Computed values

SrPtAl2 (R-3m), neutral Pt-on-Al antisite, 32 atoms per supercell, pure elements as reference by r2SCAN+rVV10 (remark: doubtful) => defect formation energy -0.3 eV
MnCo3B2 (Fmm2), (110) surface, 5.4 Å film by HSE => work function 4.1 eV
HfPd4In3 (I4/mmm), neutral Pd vacancy, 32-atom cell, from the pure elements by HSE (remark: doubtful: it includes the strain energy of another functional's geometry) => defect formation energy 1.7 eV
CaRh2Si2 (I4/mmm) by GGA-PBEsol => density of states within about 0.2 eV of the Fermi level 0.319 states/eV per atom